DFT results

With EV93, we obtain for a neutral vacant O site in ZnMnAsO (P4mm) (32-atom cell) a net spin moment of the cell of 0.001 μB and a largest spin moment on one atom of 4.042 μB.

With optB86b-vdW, we obtain for a 2D form of InAlTe₃ (R3m) (1 layer) (remark: doubtful) a work function of 5.37 eV.

With r2SCAN+SOC, we obtain for the La₂AuAl₆Ge₄(10-11) surface (R-3m) (11.0 Å film) a theoretical band gap of 0.00 eV.

With DFT-LDA, we obtain for the (100) surface of AgCuZn2 (I-4m2) (7.4 Å film) (remark: doubtful: it includes the strain energy of another functional's geometry) a surface energy of 1.47 J/m2.

Calculations on Cd₂HgTe₃ (P3m1) with r2SCAN meta-GGA yield a lattice constant a of 4.645 Å and a lattice constant c of 11.36 Å.

Calculations on F incorporated on the B sublattice in hexagonal niobium diboride (1 in 16) with optPBE-vdW yield a density of states within about 0.4 eV of the Fermi level of 0.287 states/eV per atom.

Calculations on a neutral Ta-on-Se antisite in Ta3In2Se6 (C2) (33-atom cell) with HSE06 hybrid DFT yield a density of states within about 0.4 eV of the Fermi level of 0.195 states/eV per atom.

Calculations on cubic Laves phase NbCr₂ with rMS-RPBEl yield a density of states within about 0.4 eV of the Fermi level of 1.052 states/eV per atom.

Calculations on hexagonal BaFeO₃ with HSE06 hybrid DFT (remark: doubtful: the run may have ended in a false, metastable or unconverged electronic or spin state) yield a density of states within about 0.4 eV of the Fermi level of 0.144 states/eV per atom, a spin polarisation near the Fermi level of 99.96 % and a largest spin moment on one atom of 4.003 μB.

Calculations on a neutral vacant Sn site (site 1 of 2) in MgSn₃Zn₂O₆ (Pmm2) (24-atom cell) with HSE06+D3 yield a theoretical widest gap near the Fermi level of 1.195 eV and a theoretical gap between filled and empty levels of 0.338 eV.

With TM, we obtain for Ti₅Co₃ (P6₃/mcm) a density of states within about 0.4 eV of the Fermi level of 1.142 states/eV per atom.

Calculations on a 2D form of ordered Zr₀.₅Ti₀.₅Se₂ (C2/m) (1 layer) with r2SCAN+D3(BJ) yield a mean distance to the nearest neighbour of 2.592 Å, a height between the outermost atoms of 3.130 Å, a lattice constant a of 3.679 Å and a lattice constant b of 6.370 Å.